DFT results

[PET-MAD-S 1.6+D3(BJ) (machine-learned potential)] ordered AlTe0.25Se0.25S0.5 (P3m1): bulk modulus = 31 GPa
[PET-OMAD-S+D3(BJ) (machine-learned potential)] SbAlSe2Te (R3m): bulk modulus = 49 GPa
[SevenNet-l3i5 (machine-learned potential)] matlockite (PbFCl) (P4/nmm): bulk modulus = 40 GPa
[PET-OMat-S (machine-learned potential)] TaSiC2 (P3m1): bulk modulus = 194 GPa